{"compound": "BaMgSe2(102)", "space_group": "Pnma, no. 62", "method": "r2SCAN+rVV10", "ionization potential [eV]": 4.14}
{"compound": "CO2(101)", "space_group": "P42/mnm, no. 136", "method": "r2SCAN", "ionization potential [eV]": 9.16}
{"compound": "ZrTiO4", "space_group": "C2/c", "system": "(010) surface", "method": "r2SCAN", "ionization potential [eV]": 8.22}
{"compound": "NaBiO2", "space_group": "C2/c", "system": "(010) surface", "method": "r2SCAN", "ionization potential [eV]": 4.42}
{"compound": "Li2BeO2", "space_group": "Ibam", "system": "(121) surface", "method": "r2SCAN", "ionization potential [eV]": 4.88}
{"compound": "AlNb2O6(110)", "space_group": "P42/mnm, no. 136", "method": "r2SCAN", "ionization potential [eV]": 5.07}
{"compound": "CaC2(101)", "space_group": "P2, no. 3", "method": "r2SCAN", "ionization potential [eV]": 2.26}
{"compound": "NiFe2O4(120)", "space_group": "Imma, no. 74", "method": "r2SCAN+U", "ionization potential [eV]": 5.54}
{"compound": "Sr2O2(O2)", "space_group": "C2/m, no. 12", "system": "(20-1) surface", "method": "r2SCAN", "ionization potential [eV]": 4.78}
{"compound": "Li15Mn4O(PO4)3P4(001)", "space_group": "P-42m, no. 111", "method": "r2SCAN", "ionization potential [eV]": 4.41}
{"compound": "Ca2SnS4(001)", "space_group": "I-42m, no. 121", "method": "r2SCAN+rVV10", "ionization potential [eV]": 6.55}
{"compound": "Cd2SbAs(010)", "space_group": "Pca21, no. 29", "method": "r2SCAN+rVV10", "ionization potential [eV]": 4.88}
{"compound": "Bi2GeSe4", "space_group": "R-3m", "system": "(0001) surface", "method": "r2SCAN+rVV10", "ionization potential [eV]": 5.88}
{"compound": "BaSrRuNbO6(11-20)", "space_group": "P63/mmc, no. 194", "method": "r2SCAN", "ionization potential [eV]": 4.27}
{"compound": "GeS2(0001)", "space_group": "P-3m1, no. 164", "method": "r2SCAN", "ionization potential [eV]": 6.73}
{"compound": "NaCaY2Mn2Zr2O12(010)", "space_group": "Cc, no. 9", "method": "r2SCAN", "ionization potential [eV]": 5.17}
{"compound": "Bi4As2Te3(0001)", "space_group": "P-3m1, no. 164", "method": "r2SCAN+D4", "ionization potential [eV]": 5.23}
{"compound": "K2HgZnH4(101)", "space_group": "I-42m, no. 121", "method": "r2SCAN", "ionization potential [eV]": 4.68}
{"compound": "AlAsO4(100)", "space_group": "I-4, no. 82", "method": "r2SCAN+rVV10", "ionization potential [eV]": 8.80}
{"compound": "Ca5Al6O14", "space_group": "Cmc21", "system": "(110) surface", "method": "r2SCAN", "ionization potential [eV]": 5.82}
{"compound": "β-NaFeO2-type MgSiN2(100)", "method": "r2SCAN", "ionization potential [eV]": 4.91}
{"compound": "Mg3MoN4(10-1)", "space_group": "P-1, no. 2", "method": "PBEsol", "ionization potential [eV]": 4.64}
{"compound": "AlO(NO3)", "space_group": "Pnma, no. 62", "system": "(101) surface", "method": "r2SCAN", "ionization potential [eV]": 8.40}
{"compound": "Be4BC2N", "space_group": "R-3m", "system": "(01-12) surface", "method": "r2SCAN", "ionization potential [eV]": 4.46}
{"compound": "K2TlBi2F10(001)", "space_group": "P4/mbm, no. 127", "method": "r2SCAN", "ionization potential [eV]": 6.65}
{"compound": "K4CdAsP(001)", "space_group": "P21/m, no. 11", "method": "r2SCAN", "ionization potential [eV]": 2.60}
{"compound": "Fe2TiO5(011)", "space_group": "Cmcm, no. 63", "method": "r2SCAN", "ionization potential [eV]": 5.91}
{"compound": "Li2RuVO6", "space_group": "Pc", "system": "(010) surface", "method": "r2SCAN", "ionization potential [eV]": 6.39}
{"compound": "Ca2SiO4", "space_group": "I-42d", "system": "(101) surface", "method": "r2SCAN", "ionization potential [eV]": 3.99}
{"compound": "Mg2SiO4(111)", "space_group": "Pbam, no. 55", "method": "r2SCAN", "ionization potential [eV]": 6.11}
{"compound": "chalcopyrite BeSiN2(110)", "method": "r2SCAN", "ionization potential [eV]": 6.37}
{"compound": "Li4AlBO2N2(101)", "space_group": "Pmmn, no. 59", "method": "r2SCAN", "ionization potential [eV]": 4.72}